Simulation summary

InTi4N5 (R-3m) by r2SCAN → ρ 5.67 g/cm^3, energy relative to the most stable decomposition products 55 meV per atom, crystal binding energy relative to isolated atoms 6.05 eV atom⁻¹, DOS at the Fermi level 0.23 per eV per atom
orthorhombic W2S5 (Amm2) by r2SCAN+rVV10 (remark: the magnetic order is undecided) → largest local moment 0.46 μB, magnetization 0.00 T, abs(P(E_F)) 66 %, lowest energy among non-FM spin configurations, referenced to FM -3 meV per magnetic atom
tetragonal RuRe2O6 (001) surface (P42/mnm) by r2SCAN → surface energy 1.40 J m-2
triclinic Pd13S2 (023) surface (P-1) by r2SCAN → surface energy 1.15 J m-2
monoclinic ZrTaV2Se6 (P21/m) by r2SCAN+rVV10 (remark: the magnetic order is undecided) → largest local moment 1.77 μB, magnetization 0.19 T, abs(P(E_F)) 13 %, lowest energy among non-FM spin configurations, referenced to FM 0.7 meV per magnetic atom
triclinic LaNiInRuO6 (P-1) by r2SCAN+U → lowest energy among non-FM spin configurations, referenced to FM -14 meV per magnetic atom
VN (R-3m) by r2SCAN → ρ 6.31 g/cm^3, energy relative to the most stable decomposition products 31 meV per atom, crystal binding energy relative to isolated atoms 6.05 eV atom⁻¹, DOS at the Fermi level 0.18 per eV per atom; vs experiment: VN (NaCl type, Fm-3m): density = 6.102 g/cm³ (X-ray density), cohesive energy = 6.34 eV per atom
monoclinic InZrTaN4 (C2/m) by r2SCAN → formation energy per atom -1.11 eV atom⁻¹